DFT results

aniline adsorbed on fluorinated α-Al2O3(0001), with 15.3 bridging F per nm², molecular adsorbate, areal density 0.73 nm⁻² by r2SCAN+rVV10 → slab deformation energy 0.02 eV, E_def(adsorbate) 0.00 eV, interaction energy of the strained adsorbate and surface in the distortion/interaction analysis -0.53 eV, dispersion component of the adsorption energy from the nonlocal correlation functional -0.35 eV
N2/α-cristobalite SiO2(101), surface groups: 2.4 OSiMe3 nm⁻² + 2.4 OH nm⁻², molecular adsorbate, areal density 0.61 nm⁻² by r2SCAN+rVV10 (remark: one of several forms of this termination) → slab deformation energy 0.02 eV, E_def(adsorbate) 0.00 eV, interaction energy of the strained adsorbate and surface in the distortion/interaction analysis -0.23 eV, dispersion component of the adsorption energy from the nonlocal correlation functional -0.13 eV, change in zero-point energy upon adsorption 0.03 eV, highest harmonic ν̃ of the adsorbate 2430 cm-1
HNMe2 adsorbed on amorphous HfO2 with 6.7 F per nm², molecular adsorbate, areal density 0.84 nm⁻² by r2SCAN+rVV10 (remark: one small patch, and a learned potential made the glass; the surface is metastable, as it has a lower form; a bond of the surface opens) → slab deformation energy 0.30 eV, E_def(adsorbate) 0.06 eV, interaction energy of the strained adsorbate and surface in the distortion/interaction analysis -2.15 eV, dispersion component of the adsorption energy from the nonlocal correlation functional -0.27 eV
MgCp2 adsorbed on bare Si(100), with buckled dimers (p(2×2)), molecular adsorbate, areal density 0.85 nm⁻² by r2SCAN+rVV10 (remark: partly dissociated, with a bond stretched by over 18%) → slab deformation energy 0.87 eV, E_def(adsorbate) 3.45 eV, interaction energy of the strained adsorbate and surface in the distortion/interaction analysis -6.43 eV, dispersion component of the adsorption energy from the nonlocal correlation functional -0.57 eV
atomic O adsorbed on bare TiN(111), ending in Ti, at an adsorbate coverage of 1.08 per square nanometre by r2SCAN+rVV10 (remark: the slab's magnetism is unchecked; the slab's magnetism is probably much exaggerated) → slab deformation energy 0.16 eV, interaction energy of the strained adsorbate and surface in the distortion/interaction analysis -8.75 eV, dispersion component of the adsorption energy from the nonlocal correlation functional -0.08 eV, change in zero-point energy upon adsorption 0.07 eV, highest harmonic ν̃ of the adsorbate 551 cm-1